| formula | symmetry | system | method | remark | result | observed |
|---|---|---|---|---|---|---|
| lanthanum stannate pyrochlore | - | +0.75% shear deformation between [001] and [110] | HSE06 hybrid DFT | - | average nearest-neighbor distance 2.140 Å; d_min(La–first shell) 2.314 Å; first-shell La bond distance (max.) 2.633 Å | - |
| CoNi9Pt2 | P4/mmm | - | DFT (PBEsol) | - | magnetic moment per atom 0.67 μ_B/atom | - |
| Sr2RhAl | R3m | - | DFT (PBEsol) | - | D(E) averaged from about 0.2 eV below to about 0.2 eV above EF 0.729 states/eV per atom; average Fermi velocity 4.188 10⁵ m/s | - |
| CoK2Pd2S4 | Fmmm | ferromagnetic order | WC | - | magnetic moment per atom 0.11 μ_B/atom | - |
| InN3W | Pmc21 | biaxially strained by +2% in the (001) plane | DFT (PBEsol) | - | strain component in the direction normal to (001) -2.066 % | - |
| Cd5Hg6Se4Te8Zn | Fmm2 | +1.2% shear deformation between [100] and [010] | HSE06 hybrid DFT | - | calculated energy band gap 0.50 eV | - |
| GeIn2P4Sn | Fmm2 | (001) in-plane biaxial strain of +3%, no out-of-plane cell relaxation | DFT-LDA | - | calculated energy band gap 0.00 eV | - |
| C4CrSiTi2 | P3m1 | constrained to the WTi2SiC4 lattice | WC | - | D(E) averaged from about 0.2 eV below to about 0.2 eV above EF 0.158 states/eV per atom; spin polarization ratio near the Fermi energy 68.75 %; maximum spin magnetic moment on a single atom 1.957 μ_B | - |
| Bi2LiNbO6 | R3 | 71% unlike-species pairs, R3 ordering | r2SCAN meta-GGA | doubtful: a label or description may not fit the structure that was computed | median optical transition energy E_med 6.473 eV | - |
| dhcp aluminium | P63/mmc | (0001) in-plane biaxial strain of +2.25%, no out-of-plane cell relaxation | PET-MAD-S 1.6 (machine-learned potential) | - | frequency of the lowest Γ-point optical mode (negative values denote imaginary frequencies) 79.55 cm⁻¹ | - |
| MnS4Sn | P2/m | spin polarization neglected | MS2 | doubtful: it includes the strain energy of another functional's geometry | E − EFM (FM-initialized reference) 1799 meV per Mn atom | - |
| Br6CaNi | R-3 | - | r2SCAN+rVV10 | doubtful | hole effective mass (harmonic mean over directions) 2.214 mₑ | - |
| CsF7Y2 | Cmmm | - | DFT (PBEsol) | - | hole effective mass (harmonic mean over directions) 2.771 mₑ | - |
| Ba6MoWO12 | R-3 | -2% biaxial strain in the (10-10) plane | DFT (PBEsol) | - | average in-plane stress (σxx + σyy)/2 (tensile > 0) -2.391 GPa | - |
| C18H10F3NO6S4 | P-1 | at p = 3 GPa | r2SCAN+D3(BJ) | without LO-TO splitting | highest-frequency Γ mode without LO–TO splitting 3250 cm⁻¹ | - |
| indium monoarsenide | P-6m2 | - | r2SCAN meta-GGA | - | formation energy 0.33 eV atom⁻¹ | InAs (F-43m): formation enthalpy = -58.6 kJ/mol (298 K) |
| thiourea phase I (thiocarbamide) | - | - | PBE0 | - | calculated energy band gap 5.34 eV | - |
| Ge4NiV5 | Pm | - | HSE06 hybrid DFT | - | D(E) averaged from about 0.2 eV below to about 0.2 eV above EF 0.340 states/eV per atom | - |
| CoNi4Ru2Al4 | P3m1 | +1.5% shear strain between [11-20] and [1-100] | HSE06 hybrid DFT | - | calculated energy band gap 0.00 eV | - |
| YZnAl4 | F-43m | - | SevenNet-0 (machine-learned potential) | - | C11 91.83 GPa; C12 60.07 GPa; C44 -111.6 GPa | - |
| Co5NiTi6 | Immm | - | r2SCAN+rVV10 | - | magnetic moment per atom 0.27 μ_B/atom | - |
| Ge2SeTe | Pmn21 | biaxially strained by +2.4% in the (010) plane | r2SCAN+rVV10 | - | mean atomic volume 27.1 Å³ per atom | - |
| In2S3Se3Zr2 | Pm | biaxially strained by +2% in the (001) plane | DFT (PBEsol) | doubtful | strain energy per atom 3.068 meV/atom | - |
| TiTaO4 | Pnc2 | - | r2SCAN meta-GGA | - | mean atomic volume 11.3 Å³ per atom | - |